Computed values

| compound | space group | system | theory | remark | result | observed |
|---|---|---|---|---|---|---|
| Pt3S2Se4 | P3m1 | +1.5% biaxial strain in the (0001) plane | PBE+D3(BJ) | doubtful | DOS within ~0.2 eV of E_F 0.191 states/eV per atom | - |
| ferroelectric orthorhombic zirconia | - | - | LAK | doubtful: it includes the strain energy of another functional's geometry | formation energy from the elements -3.79 eV/atom | ZrO2 (monoclinic, P21/c): formation enthalpy -1100.6 kJ/mol (298 K) |